Simulation summary

| crystal | symmetry | system | functional | remark | result |
|---|---|---|---|---|---|
| Ag diffusion along the Σ5(310)[001] STGB in fcc Rh | - | - | RPBE | the same calculation in r2SCAN missed its lab check; may depend on the cell's width | migration barrier of the Ag interstitial or interstitialcy (along [001]) 0.98 eV; migration barrier of the Ag interstitial or interstitialcy (along [1-30]) 1.13 eV |
| gaseous AlHCl | - | name: chlorohydridoaluminium | binary-encounter-Bethe (BEB) theory on G0W0 levels//ωB97X-D3(BJ) | not checked against measurements | total electron-impact ionization cross section at 10 eV 0.230 Å²; total electron-impact ionization cross section at 12 eV 0.542 Å²; total electron-impact ionization cross section at 15 eV 1.75 Å²; total electron-impact ionization cross section at 20 eV 3.76 Å²; total electron-impact ionization cross section at 30 eV 6.01 Å²; total electron-impact ionization cross section at 50 eV 7.35 Å² |
| RuCl4 adsorption on the Ru/Si-terminated CsCl-type RuSi(110) surface bearing 4.1 I per nm² | - | slab area 0.97 × 10⁻¹⁴ cm² per cell | r2SCAN+rVV10//rev-vdW-DF2 | the same calculation in rev-vdW-DF2 missed its lab check on clean surfaces; the layer rearranges into a higher form than its reference, and a lower one may exist; an adsorbed state may be short-lived; may be bound too weakly, as this method favours another spin | adsorption energy (negative if bound) -2.97 eV; change in adsorption energy from the clean surface (positive if weaker) 1.64 eV |
| zincblende ZnS(110) surface with one H2S adsorbed per surface Zn atom and 1/3 of the molecules dissociated to SH + H | - | band of the Mo-Cl stretch of Cl bonded to Mo (mixed with the skeletal bend at Mo bonded to Cl, two O and S; one mode per cell) at the reacting site after the step S-H* + MoO2Cl2 → S-MoO2Cl* + HCl, computational cell 1.2 nm² in area | PBEsol | the product may have lower forms | mean length of the stretching bonds 2.253 Å |
| [VO(NH2OH)(H2O)4]²⁺ complex in water | - | distorted octahedral, doublet, ligand bound by 1 O on N, protonated at amine N; ligand, in any protonation state: hydroxylamine | B3LYP-D4/C-PCM with no outer waters | - | highest harmonic wavenumber 3829 cm-1 |
| cubic C | Fd-3m | point defect Fe_C, charge -1, spin 1/2, about C3v symmetry, nucleus: C with 3 C at 1.49 to 1.52 Å and 1 Fe at 1.75 Å, 1.75 Å from the atom with the most spin, mean of 3 alike | HSE06 | - | isotropic ¹³C hyperfine coupling a -16.8 MHz; axial ¹³C hyperfine coupling b (A∥ = a + 2b) 0.84 MHz; net spin on the atom (in its Voronoi cell) -0.001 electrons; net s spin on the atom (in its PAW sphere) -0.003 electrons; net p spin on the atom (in its PAW sphere) -0.013 electrons |
| second transition state in the aqueous oxidation of the Si-Si bond of SiF3-SiH2CH3 (a cluster model of carbon-doped silicon) by peracetic acid | - | 3 further explicit waters, etchant at 1 mol/L, multistep oxidation; at this point: Si-O forms, Si-Si breaks, O-O breaks and H transfer | B3LYP-D4/C-PCM | - | Si-Si distance (bond to the leaving group) 2.427 Å; magnitude of the imaginary frequency 459 cm-1 |
| orthorhombic HfO2 | Pca2_1 | point defect Sr_Hf, spin state with total moment 1 μB for defect charge +1 and 0 μB for defect charge 0 | r2SCAN | the same atoms are lower as another defect; such energies were too low in their lab check | vertical emission energy if radiative (electron capture at charge +1) 3.65 eV; vertical photoionization energy (hole release from charge +1) 1.29 eV |
| 2H-MoTe2 (P63/mmc) doped on the Mo site to V/(V + Mo) = 12.5% (1.6×10²¹ cm⁻³) | - | layered bulk, neutral dopants in a periodic supercell, undoped r2SCAN+rVV10 lattice parameters, without SOC | r2SCAN on r2SCAN+rVV10 geometries | the same calculation in HSE06 missed its lab check | calculated change in the band gap (undoped host with as many holes in jellium) 0.011 eV |
| Mo(CH2CHCH2)Cp(CO)2 adsorbed on Mo(111) | - | - | detailed balance with unit sticking on RPBE//rev-vdW-DF2 | the same calculation in rev-vdW-DF2 missed its lab check on binding energies; some starts fell apart, so it may be short-lived | log10 of the desorption rate constant in s⁻¹ (200 °C) -2.4; log10 of the desorption rate constant in s⁻¹ (300 °C) 1.7; log10 of the desorption rate constant in s⁻¹ (400 °C) 4.5 |
| missing oxygen atom near the interface of o-Hf0.5Zr0.5O2(100) on a-Al2O3 | - | 2.1 Å into the orthorhombic Hf0.5Zr0.5O2 from interface 1, total charge 0, reaction: among the atoms of the O vacancy + H2, a step that breaks Zr-H, Hf-H and Al-O and forms Zr-H, Hf-O and O-H | r2SCAN | one path at one site in one model; not checked against measurements | energy of the initial state relative to the neutral site alone and H2 in the gas -0.88 eV |
| clean β-Ga2O3(010) surface | - | band of the C-H stretch of CH3 bonded to Si (mixed with the antisymmetric C-H stretch of CH3 bonded to N; one mode per cell) at the reacting site after the step SiMe3(NMe2) → SiMe3* + NMe2*, computational cell 1.4 nm² in area | PBEsol | not checked against measurements; the product may have lower forms; rough, from few k-points | infrared intensity (per cell, summed over both in-plane directions) 22 km/mol |
| cubic Ni | Fm-3m | under uniaxial tension along [111], all other stress components relaxed | r2SCAN | the same calculation in PBEsol missed its lab check; in PBEsol an instability sets in before the peak | ideal tensile strength (first peak of the true stress) 36.0 GPa |
| [TiCl3(H2O)3]⁺(aq)/[TiCl3(H2O)3](aq) half-cell | - | - | PBE0-D3(BJ)/SMD//B3LYP-D4 with 12 explicit outer waters | the method's mean absolute error on like measurements is 0.19 V | standard reduction potential vs SHE 0.57 V |
| gas-phase ligand exchange Ti(N(CH3)2)2Cl2 + Al(CH3)3 → Ti(N(CH3)2)2(CH3)Cl + Al(CH3)2Cl | - | - | ωB97X-D3(BJ) | - | Ti-Cl distance (reacting bond in the first reactant) 2.23 Å; Ti-Cl Mayer bond order (reacting bond in the first reactant) 1.03; Hirshfeld charge on the Ti in the first reactant 0.45 e; Al-C distance (reacting bond in the second reactant) 1.96 Å; Al-C Mayer bond order (reacting bond in the second reactant) 1.05; Hirshfeld charge on the Al in the second reactant 0.59 e |
| exchange reaction WH(O)F3(g) + AlH3(g) → WH2(O)F2(g) + AlH2F(g) | - | - | transition-state theory with Eckart tunneling on r2SCAN-D4//ωB97X-D3(BJ) (ωB97X-V for some structures) | not checked against measurements; in ωB97M-V at 300 °C it's limited by collisions, so only an upper bound; overstated, as the saddle lies below the reactants; the pair may be trapped as a complex | log10 of the rate constant in cm³ molecule⁻¹ s⁻¹ (100 °C, high-pressure limit) -9.4; log10 of the rate constant in cm³ molecule⁻¹ s⁻¹ (200 °C, high-pressure limit) -9.3; log10 of the rate constant in cm³ molecule⁻¹ s⁻¹ (300 °C, high-pressure limit) -9.3; log10 of the rate constant in cm³ molecule⁻¹ s⁻¹ (400 °C, high-pressure limit) -9.2 |